Simulation summary

Formula, Symmetry, System, Method, Mean density of states in a window of roughly ±0.4 eV centred on E_F [states/eV per atom]
monoclinic Ti3MoSe4Te3S, "Pm, No. 6", -, LDA, 0.649
1T-niobium disulfide, -, with +1% equibiaxial strain applied parallel to (0001), GGA-PBE, 0.513
tetragonal HfTaB2, "P4/mmm, No. 123", "Si_B center (next to 4 Hf and 2 Ta), site fraction 1/16", r²SCAN, 0.310
tetragonal Pd5InP, "P4/mmm, No. 123", "Se_P center, site fraction 1/4", r²SCAN, 0.250
trigonal WHfSTe3, "P3m1, No. 156", -, r²SCAN+rVV10, 0.358
Sr2ZnBi2, Ibam, -, GGA-PBE, 0.128
tetragonal TiTaC2, "P4/mmm, No. 123", -, GGA-PBEsol, 0.297
VMoCoNi3, C2, -, WC, 0.991